At the r2SCAN level, the Zr-Ru-Al compound Zr2RuAl3 (space group P63/mmc, hexagonal) shows a site-resolved magnetic moment (Zr) of 0.17 μ_B.
According to r2SCAN, RbPdH2F8 (space group P-1, triclinic) has a site-resolved magnetic moment (Pd) of 0.37 μ_B.
According to r2SCAN+U+rVV10, (NH4)3KCu2Cl8·4H2O (space group P-4) has a site-resolved magnetic moment (Cu) of 0.70 μ_B.
At the r2SCAN+U level, potassium copper plutonium bromide (KCuPuBr5) (space group C2/c, monoclinic) shows a site-resolved magnetic moment (Cu) of -0.03 μ_B and a site-resolved magnetic moment (Pu) of 4.84 μ_B.
According to r2SCAN+U, Li4CoSiO6 (space group C2) has a site-resolved magnetic moment (Co) of 0.95 μ_B.
At the r2SCAN+U level, calcium manganese iridium oxide (Ca2MnIrO6) (space group C2/m, monoclinic) shows a site-resolved magnetic moment (Mn) of 3.03 μ_B and a site-resolved magnetic moment (Ir) of -0.59 μ_B.
According to r2SCAN+U, potassium gallium uranium bromide (KGaUBr6) (space group P-31c, trigonal) has a site-resolved magnetic moment (U) of 1.97 μ_B.
At the r2SCAN level, Li2MnV2S6 (space group C2/m) shows a site-resolved magnetic moment (Mn) of 3.38 μ_B and a site-resolved magnetic moment (V) of 1.67 μ_B.
At the r2SCAN+U level, Li4Co3Fe(PO4)4 (space group Pm, monoclinic) shows a site-resolved magnetic moment (Fe) of 3.45 μ_B.
According to r2SCAN, tungsten molybdenum manganese boride (WMo2MnB4) (space group Amm2, orthorhombic) has a site-resolved magnetic moment (W) of -0.10 μ_B and a site-resolved magnetic moment (Mn) of 2.63 μ_B.
At the r2SCAN+U level, lithium iron platinum oxide (Li2Fe3PtO8) (space group R-3m, rhombohedral) shows a site-resolved magnetic moment (Fe) of 3.90 μ_B and a site-resolved magnetic moment (Pt) of -0.08 μ_B.
According to r2SCAN+rVV10, palladium chromium selenide (Pd2CrSe6) (space group C2/m, monoclinic) has a site-resolved magnetic moment (Cr) of 2.80 μ_B.
At the r2SCAN level, the W-Cr compound WCr (space group Pm-3m, cubic) shows a site-resolved magnetic moment (W) of -0.07 μ_B and a site-resolved magnetic moment (Cr) of 0.16 μ_B.
At the r2SCAN+U level, Na2V(CO3)(PO4) (space group P21) shows a site-resolved magnetic moment (V) of 1.54 μ_B.
At the r2SCAN level, CuSb3(PO4)6 (space group R3) shows a site-resolved magnetic moment (Cu) of 1.15 μ_B.
According to r2SCAN+U, MnTi2F9 (space group C2/m) has a site-resolved magnetic moment (Mn) of 4.24 μ_B and a site-resolved magnetic moment (Ti) of 0.39 μ_B.
According to r2SCAN+rVV10, lithium thallium ytterbium chloride (LiTl2YbCl6) (space group P21/c, monoclinic) has a site-resolved magnetic moment (Yb) of 0.87 μ_B.
At the r2SCAN level, iron nickel arsenide (FeNiAs) (space group P4/nmm, tetragonal) shows a site-resolved magnetic moment (Fe) of 2.75 μ_B, a site-resolved magnetic moment (Ni) of 0.09 μ_B and a site-resolved magnetic moment (As) of -0.05 μ_B.
At the r2SCAN+rVV10 level, UOSeBr (space group R3m, rhombohedral) shows a site-resolved magnetic moment (U) of 1.03 μ_B, a site-resolved magnetic moment (O) of -0.06 μ_B and a site-resolved magnetic moment (Se) of -0.15 μ_B.
At the r2SCAN level, sodium manganese plutonium selenide (Na2MnPuSe4) (space group P2/m, monoclinic) shows a site-resolved magnetic moment (Mn) of 4.41 μ_B and a site-resolved magnetic moment (Pu) of 4.34 μ_B.
According to r2SCAN+U+rVV10, Tl2Cu3(AsF6)F6 (space group R-3m, rhombohedral) has a site-resolved magnetic moment (Cu) of 0.54 μ_B.
According to r2SCAN+U+rVV10, potassium cobalt iron bromide (KCoFe2Br8) (space group P1, triclinic) has a site-resolved magnetic moment (Co) of -2.62 μ_B.
According to r2SCAN, potassium gadolinium iridium oxide (K2GdIrO6) (space group Fm-3m, cubic) has a site-resolved magnetic moment (Gd) of 6.81 μ_B, a site-resolved magnetic moment (Ir) of -0.72 μ_B and a site-resolved magnetic moment (O) of -0.12 μ_B.
According to r2SCAN+U, strontium manganese fluoride (SrMnF6) (space group R-3m, rhombohedral) has a site-resolved magnetic moment (Mn) of 2.49 μ_B.